At the rev-vdW-DF2//r2SCAN+rVV10 level, the reaction HfCl4 → HfCl3* + Cl* at a full inhibitor layer of octylphosphonic acid (bound by OctPO3H2 → PC8H18O3* + ½ H2; 5.4 per nm²), less one molecule per cell, on bare Cu(111) (1.48 nm² cell) (remark: not checked against measurements; from a constrained structure, not a true saddle; the inhibitors move aside, over an unknown barrier; the reference layer relaxed to a lower form; the top may be a constrained point on the way into the layer) shows an apparent barrier (transition state vs. separated reactants) of 1.41 eV and a transition-state destabilization by the inhibitor (positive if raised), inhibited minus uninhibited surface at their respective best sites of 2.05 eV.

At the r2SCAN+rVV10 level, the reaction [C4H9S]* + Mo(PhEt)2 → [C4H9S]Mo(PhEt)* + PhEt (Mo(PhEt)2 = bis(ethylbenzene)molybdenum) at a full inhibitor layer of butanethiol (bound by BuSH → C4H9S* + ½ H2; 6.1 per nm²) on bare (110) face of tungsten (1.48 nm² cell) (remark: not checked against measurements; a structure isn't fully relaxed; from a constrained structure, not a true saddle; its electronic state is in doubt) shows an apparent barrier (transition state vs. separated reactants) of 9.18 eV.

According to optB88-vdW//r2SCAN+rVV10, the reaction MoCl5 → MoCl4* + Cl* at a full inhibitor layer of acetylacetone (enol) (bound by Hacac + OH* → C5H7O2* + H2O; 3.3 per nm²), less one molecule per cell, on amorphous HfO2 with 6.7 OH/nm² (1.19 nm² cell) (remark: not checked against measurements; one patch of a glass that a learned potential made; the inhibitors move aside, over an unknown barrier; the top may be a constrained point on the way into the layer) has an apparent barrier (transition state vs. separated reactants) of -0.57 eV and a transition-state destabilization by the inhibitor (positive if raised), inhibited minus uninhibited surface at their respective best sites of 1.79 eV.

At the rev-vdW-DF2//r2SCAN+rVV10 level, the reaction [C6H6N]H* + Ru(EtCp)2 → [C6H6N]Ru(EtCp)* + EtCpH (Ru(EtCp)2 = bis(ethylcyclopentadienyl)ruthenium) at a full inhibitor layer of aniline (bound by aniline → C6H6N* + ½ H2; 4.0 per nm²), less one molecule per cell, on (0001)-oriented Ru with a (2×2) superstructure of hcp-bound O (one O per four surface Ru atoms) (1.76 nm² cell) (remark: not checked against measurements) shows an apparent barrier (transition state vs. separated reactants) of 1.67 eV, a barrier height measured from the adsorbed state of 2.32 eV, a final-state energy with products adsorbed, relative to reactants at infinite separation of 1.02 eV and a reaction energy to the fully separated products, referenced to the separated reactants of 1.58 eV.

At the rev-vdW-DF2//r2SCAN+rVV10 level, the reaction [C4H10Si]H* + MoCl5 → [C4H10Si]MoCl4* + HCl at a full inhibitor layer of butylsilane (bound by SiH3(nBu) → SiC4H11* + ½ H2; 5.6 per nm²), less one molecule per cell, on bare TiN(100) surface (1.78 nm² cell) (remark: not checked against measurements; a lower path may exist; from a constrained structure, not a true saddle; other bonds change too; the true top may be higher) shows an apparent barrier (transition state vs. separated reactants) of 2.23 eV.

At the HSE06-D3(BJ)//r2SCAN+rVV10 level, the reaction [C8H17O3P]H* + HfCl4 → [C8H17O3P]HfCl3* + HCl at a full inhibitor layer of octylphosphonic acid (bound by OctPO3H2 + OH* → PC8H18O3* + H2O; 4.1 per nm²), less one molecule per cell, on amorphous SiO2 with 4.1 OH per nm² (1.45 nm² cell) (remark: not checked against measurements; a higher saddle may lie on the way; from a constrained structure, not a true saddle; one patch of a glass that a learned potential made; the products lie above the transition state; the reference layer relaxed to a lower form; the slab has a lower form) shows an apparent barrier (transition state vs. separated reactants) of -0.25 eV.